Computed values

Compound & Symmetry & Case & expt. & Method & Remark & Result \\
\hline
InSb & P4/mmm, no. 123 & - & - & PET-OMAD-S (machine-learned potential) & doubtful: the cell and its end members may not have kept one structure & mixing energy relative to In and Sb in the I4/mmm structure -34.66 meV per atom \\
bcc Fe & Im$\bar{3}$m, no. 229 & (1 1 1)-oriented surface, 9.7 Å film & Fe (δ, Im-3m): mean surface energy = 2.08 J/m² (at the melting point) & PBEsol & - & surface energy per unit area 3.20 J m-2 \\